* CdCl2-type NiCl2: B3LYP largest spin moment on one atom 1.585 μB [lab value: ordered moment 2.11 μB (CdCl2 type, for Ni)]
* CuGaO2 in P4mm: vdW-DF-C09 energy of formation -0.88 eV per atom
* Bi2TaNb3Ge4Sb2 in I4mm, tetragonal: WC energy of formation -0.21 eV per atom
* Mn2PBr in R3m, rhombohedral: r²SCAN mean Fermi velocity 2.352 10⁵ m/s, largest spin moment on one atom 3.700 μB